Computed values

Hg3Se2Cl2 (I213) by r2SCAN+rVV10 → mass per unit volume 7.42 g/cm^3, energy relative to the most stable decomposition products -61 meV per atom, cohesive energy (E_coh) 2.05 eV per atom; vs experiment: density = 7.65 g/cm³ (cubic, X-ray density)